{"compound": "complex of Al(C2H5)2F with Zn(C2H5)F formed when Al(C2H5)F2 and Zn(C2H5)2 exchange ligands in the gas phase", "system": "singlet spin state", "method": "ωB97X-D3(BJ)", "Al–F distance (bond broken in the reaction) [Å]": 1.81, "Al–F Mayer BO (bond cleaved in the reaction)": 0.57, "Zn–C distance (bond broken in the reaction) [Å]": 4.17, "Zn–C Mayer BO (bond cleaved in the reaction)": 0.00, "d(Al–C) for the bond formed by the reaction [Å]": 1.95, "Mayer bond order (MBO) of the Al–C bond created during the reaction": 1.04}
{"compound": "protonolysis reaction AlCl2F(g) + HF(g) → AlClF2(g) + HCl(g)", "method": "ωB97X-D3(BJ)", "length of the new aluminum–fluorine bond in the first reaction product [Å]": 1.64, "Mayer's bond order for the new aluminum-fluorine bond in the first-listed product": 1.15, "Hirshfeld charge of Al in the first product [e]": 0.75, "r(H–Cl) for the bond formed in the second product [Å]": 1.28, "Mayer bond index for the H-Cl bond formed in the second product": 0.99}
{"compound": "complex of WOF3I with AlFI2 formed when WOF4 and AlI3 exchange ligands in the gas phase", "system": "singlet spin state", "method": "ωB97X-V", "d(Al–F) for the bond formed by the reaction [Å]": 1.76, "Mayer bond order (MBO) of the Al–F bond created during the reaction": 0.73}
{"compound": "intermediate in the gas-phase ligand metathesis Ta(CH3)F4 + Al(CH3)3 → Ta(CH3)2F3 + Al(CH3)2F", "system": "singlet state, old and new bonds both present", "method": "ωB97X-D3(BJ)", "d(Al–F) for the bond formed by the reaction [Å]": 1.81, "Mayer bond order (MBO) of the Al–F bond created during the reaction": 0.56}
{"compound": "precursor complex in the gas-phase ligand metathesis of HfHF3 with AlH3 giving HfH2F2 and AlH2F", "system": "singlet spin state", "method": "ωB97X-D3(BJ)", "d(Al–F) for the bond formed by the reaction [Å]": 3.81, "Mayer bond order (MBO) of the Al–F bond created during the reaction": 0.00}
{"compound": "WHF5 + AlH3 → WH2F4 + AlH2F TS (ligand exchange, gas phase)", "system": "spin multiplicity 1, reaction step 2/2", "method": "ωB97X-D3(BJ)", "d(Al–F) for the bond formed by the reaction [Å]": 1.77, "Mayer bond order (MBO) of the Al–F bond created during the reaction": 0.70}
{"compound": "gas-phase insertion TS for AlF3 + GeH2 → Al(GeH2F)F2", "system": "spin multiplicity 1, reaction step 2/2", "method": "ωB97X-D3(BJ)", "Al–F distance (bond broken in the reaction) [Å]": 2.53, "Al–F Mayer BO (bond cleaved in the reaction)": 0.15, "d(Al–Ge) for the bond formed by the reaction [Å]": 2.39, "Mayer bond order (MBO) of the Al–Ge bond created during the reaction": 0.93, "d(Ge–F) for the bond formed by the reaction [Å]": 1.82, "Mayer bond order (MBO) of the Ge–F bond created during the reaction": 0.73}